Within transition-state theory on PBEsol, a single Rh atom adsorbed at an A-type, square-microfaceted step of Pd(111) (remark: the same calculation in r2SCAN+rVV10 missed its lab check on barriers; the adatom is metastable, as it's lower once it enters or rearranges the surface; only a scale, as the barrier is under 3 kT) is found to have a rate per path of hopping on the terrace (100 °C) of 1.8e+11 s⁻¹, a rate per path of hopping on the terrace (250 °C) of 3.7e+11 s⁻¹ and a rate per path of hopping on the terrace (400 °C) of 5.5e+11 s⁻¹.